rhombohedral MoS3SeTa (space group R3m, #160), selenium-site tellurium, site fraction 1/4 / r²SCAN+D3(BJ) / energy of substitution: 0.75 eV